Calculated properties

| crystal | symmetry | case | functional | result |
|---|---|---|---|---|
| W2MoSi6 | C2/m | +1% biaxial strain in the (001) plane | DFT-LDA | computed band gap 0.00 eV |
| Ni3TlF7 | Imma | - | PBE+U | a-axis lattice constant 6.947 Å; b 11.17 Å; c-axis length 7.483 Å |
| Pb3S2Se | P-3m1 | - | HSE | computed lowest direct band-gap energy E_dir 0.898 eV |
| Ga4In4SSe7 | Pm | uniaxial strain ε = -1.2% along [010] | r²SCAN+rVV10 | computed band gap 1.01 eV |